compound & space group & case & theory & remark & result \\
\hline
SrN6 & Fddd & (010) surface, 11.5 Å film & DFT-PBEsol & - & electron affinity 2.26 eV \\
monoclinic Al$_6$Ga$_2$N$_5$P$_3$ & #8 & Sn at the P position (site 1 of 3), 1 out of 9 & DFT (r2SCAN) & - & lattice constant a 5.821 Å; lattice constant b 3.361 Å; lattice constant c 23.09 Å; mean distance from the doped site to its 4 nearest neighbours 2.474 Å; change in volume per atom 1.242 % \\
orthorhombic Al$_3$Au$_3$La & #59 & (010) face, t$_{film}$ = 10.6 Å & DFT (r2SCAN) & - & mean distance to the nearest neighbour 2.631 Å; distance between the film's outermost nuclei 10.03 Å; shortest distance between two atoms 2.515 Å \\
rhombohedral Cs$_3$PS$_3$ & #160 & neutral Li interstitial, 56-atom simulation cell, with respect to the elemental phases & r2SCAN+D4 & - & defect formation energy 0.33 eV \\
orthorhombic SSeTa$_4$ & #74 & - & MACE-MPA-0 (machine-learned potential) & doubtful: it includes the strain energy of another functional's geometry & energy of mixing from Ta2Se and Ta2S in the P4/nmm structure 5.171 meV/atom \\
trigonal Ga$_2$In$_2$SSe$_3$ & #156 & - & HSE06+D3(BJ) & - & computed widest gap near the Fermi level 1.093 eV; computed gap between filled and empty levels 1.093 eV \\
orthorhombic MgPb$_2$SSe$_2$ & #44 & (100) face, t$_{film}$ = 10.2 Å & DFT (LDA) & - & electron affinity 4.31 eV \\
monoclinic Cd$_2$MgO$_8$Zn$_5$ & #6 & neutral Cd-on-Zn antisite defect (site 5 of 5), 32-atom simulation cell, with respect to the elemental phases & hybrid DFT (HSE06) & doubtful: it includes the strain energy of another functional's geometry & defect formation energy 1.20 eV \\
tetragonal Hf$_3$Si$_2$ & #127 & (100) face, t$_{film}$ = 10.5 Å & SevenNet-0 (machine-learned potential) & - & surface energy 2.36 J/m² \\
trigonal AuGaSc & #157 & Li at the Au position (next to 6 Ga and 3 Sc), 1 out of 9 & DFT (r2SCAN) & - & density of states within about 0.4 eV of the Fermi level 0.364 states/eV per atom \\
CrB-type AlHf & - & (110) face, t$_{film}$ = 9.3 Å & DFT-PBEsol & - & surface energy 2.29 J/m² \\
orthorhombic O$_5$TaV & #62 & Re at the Ta position, 1 out of 4 & GAM & doubtful: it includes the strain energy of another functional's geometry & substitution energy 5.23 eV \\